{"compound": "PbSnSTe", "space_group": "C2/m", "method": "r2SCAN", "mean atomic volume [Å^3/atom]": 29.3}
{"compound": "Na2YBiTe3Se", "space_group": "Pm", "method": "HSE06", "maximum zone-centre vibrational frequency of the computational cell [cm⁻¹]": 183.6, "mixing energy relative to Na2YBiSe4 and Na2YBiTe4 in the P2/m structure [meV atom⁻¹]": 3.928}